Computed values

At the PBEsol+DMFT at 600 K with a fixed double counting, paramagnetic level, La3Co2Pd18Si6 [Immm] (double counting: fixed, bands: pbesol, kelvin: 600) shows a DMFT bandgap Eg in the PM phase of 0.0 eV, a mass enhancement m*/m from DFT+DMFT of 2.00, a linear specific-heat coefficient γ (DMFT, per f.u.) of 95.9 mJ/(mol K²), a largest screened local moment along one axis from paramagnetic DMFT of 1.09 μB and a largest instantaneous local magnetic moment along one axis from DMFT of 1.64 μB. According to r2SCAN meta-GGA, Nb4BiSe [P4mm, No. 99] has an E_form of -0.32 eV per atom. At the r2SCAN meta-GGA level, ScAgC [P4/mmm, No. 123] shows an average volume per atom of 14.6 Å³/atom. According to r2SCAN+rVV10, ZnIn2SnO6 [Ibca, No. 73] has an E_form of -1.85 eV per atom. According to r2SCAN+rVV10, SnMo2O5 [P21/c, No. 14] has an E_form of -1.97 eV per atom. At the r2SCAN meta-GGA level, YScVFe3 [P63mc, No. 186] shows an E_form of -0.01 eV per atom. At the r2SCAN meta-GGA level, Mg19SiO2N10 [P63/mmc, No. 194] shows an average volume per atom of 12.8 Å³/atom. According to r2SCAN+U+rVV10, MoF5 [C2/m, No. 12] has a largest site-resolved magnetic moment of 0.49 μB, a μ_0M_s of 0.00 T and a FM stabilisation energy against the most favourable competing order of -16 meV per magnetic atom. At the r2SCAN meta-GGA level, Lu3Fe2Si3 [Cmcm, No. 63] shows a bulk modulus B0 of 103 GPa. At the r2SCAN meta-GGA level, La2V2Ge3 [Pm, No. 6] shows a ρ of 6.57 g/cm^3, an E_compound − E_competing phases of 37 meV atom⁻¹, a cohesive energy Ec of 4.80 eV per atom and a total DOS at the Fermi energy of 0.57 per eV per atom. According to r2SCAN+rVV10, AsF [P21, No. 4] has an average volume per atom of 18.3 Å³/atom. According to LAK, chalcopyrite-type ZnSiP2 has a ρ of 3.32 g/cm^3 and an E_compound − E_competing phases of -147 meV atom⁻¹. Experiment gives ZnSiP2 (I-42d) a density of 3.39 g/cm³ (X-ray).